Calculated properties

| formula | space group | case | method | ΔHf [eV atom⁻¹] |
|---|---|---|---|---|
| MgYCuAs2 | P3m1 | - | r2SCAN | -1.00 |
| AlPtCoTi | #51 | - | PBEsol | -0.67 |
| ordered BaMg₀.₇₅Cd₀.₂₅ | #229 | - | r2SCAN | -0.12 |
| Cu₂ScLaCa₂Se₆ | #2 | m/n superlattice, m = 2, n = 2 | PET-OMat-S (machine-learned potential) | -1.45 |